Computed values

crystal  space group  functional  remark  magnetic moment [μB/atom]
Ag₂MgSn₂Cl₈  P1̄, No. 2  r2SCAN+rVV10  -  0.00
FeCo4Al3  Im-3m  r2SCAN  -  0.62
Li₈Ag₃₂AuF₃₉  P4, No. 75  r2SCAN  -  0.00
Mg₂SeS  R3̄m, No. 166  r2SCAN  -  0.00
NiCu₁₁Ge₃Sb  P2₁/m, No. 11  HSE06  -  0.00
InAlS₂  I4/mcm, No. 140  HSE06  -  0.00
Mg₁₆ThSi₇O₃₂  P4̄3m, No. 215  r2SCAN0  -  0.00
Al2TiO5  P-1  r2SCAN  -  0.00
Ti₄W₈Au₃  I4/mmm, No. 139  PBEsol  -  0.00
ferroelectric lithium tantalate  -  r2SCAN+rVV10  -  0.00
Bi16O7SF32  P1  r2SCAN+rVV10  -  0.00
Zn₇Be₂₄SiTe₃₂  P4̄3m, No. 215  r2SCANh  -  0.00
WMo₂B₃  Cmcm, No. 63  r2SCAN  -  0.00
SrSn₃Nb₈O₂₄  C2, No. 5  r2SCAN  -  0.00
AgNiO₂ (silver nickelate)  C2/m, No. 12  r2SCAN  the magnetic order is undecided  0.09
Hf₃TaC₄  R3̄m, No. 166  r2SCAN  -  0.00
MgNi₂As₂  I4/mmm, No. 139  r2SCAN+rVV10  -  0.00
SnSiS₃  P1, No. 1  r2SCAN+rVV10  -  0.00
Sr₃MoO₆  P2₁/c, No. 14  r2SCAN  -  0.00
LiBaTeF  P4/nmm, No. 129  r2SCAN+rVV10  -  0.00
Cd2SnGeN4  I-42m  r2SCAN  -  0.00
Cu₁₁Mg₂BeInSn₅Te₂₀  I4̄, No. 82  r2SCAN+rVV10  -  0.00
Ti₉Ta₃Pd₁₆  P4/mmm, No. 123  r2SCAN  -  0.00
Sc₄ZrN₄  I4/m, No. 87  r2SCAN  -  0.00